(10-10) As1 Os1 Zr1 surface in P-62m, t_film = 22.7 Å / r2SCAN / avg. NN distance rNN 2.578 Å / film thickness (nucleus to nucleus) 21.36 Å / shortest interatomic distance 2.453 Å
B2 La1 O6 Sc1 in R-3, Y replacing La, 1/4 substitution / HSE06 / substitution energy E_sub 0.02 eV